Crystal & Case & Functional & Average transverse effective charge Z*T of Ge [e] & Average transverse effective charge Z*T of Zr [e] & Average transverse effective charge Z*T of O [e] \\
\hline
polar orthorhombic ZrO2 (space group 29) with a cation-site Ge fraction of 6.25% & (001) film at +1% biaxial strain, one quasi-random Zr30Ge2O64 cell & r²SCAN+rVV10 & 4.45 & 5.36 & -2.65 \\